First-principles data

| formula | space group | functional | result |
|---|---|---|---|
| Y₃RuBr₃ | No. 11 | r2SCAN+rVV10 | N_4d(EF) of Y in states/(eV·Y atom) 0.44; N_4d(EF) of Ru in states/(eV·Ru atom) 0.16; N_4p(EF) of Br in states/(eV·Br atom) 0.025 |
| Mg₁₄GaBi | No. 187 | r²SCAN | optical dielectric constant (real part, 633 nm) -33; absorptive part ε2 of the complex permittivity for 633 nm light 19 |